Computed values

Crystal & Space group & System & Functional & Remark & Result \\
\hline
monoclinic ZrO2 & P21/c & interstitial H, in its lowest form at each charge & DFT-HSE06 & it may have changed its form; not checked against measurements & formation energy at -2% (001) biaxial strain relative to the unstrained crystal, charge state -1, Fermi level at the valence band maximum 159 meV \\
rhombohedral LaAlO3 & R-3c & vacancy of Al next to a vacancy of O, in its lowest form at each charge & DFT-HSE06 & rough, as the host's stress is far from linear; it may have changed its form; not checked against measurements & formation energy at -2% (001) biaxial strain relative to the unstrained crystal, charge state -1, Fermi level at the valence band maximum 16 meV \\
wurtzite AlN & P63mc & Pd on Al's site, in its lowest form at each charge & DFT-HSE06 & it may have changed its form; not checked against measurements & formation energy at -2% (001) biaxial strain relative to the unstrained crystal, charge state -1, Fermi level at the valence band maximum 425 meV \\
gallium nitride & - & Ga-site Ni, in its lowest form at each charge & DFT-HSE06 & it may have changed its form; not checked against measurements & formation energy at -2% (001) biaxial strain relative to the unstrained crystal, charge state -1, Fermi level at the valence band maximum -40 meV \\
α-Al2O3 & R-3c & interstitial O, in its lowest form at each charge & DFT-HSE06 & it may have changed its form; not checked against measurements & ΔE_form (-2% biaxial strain, (001) plane, q = 0) 348 meV \\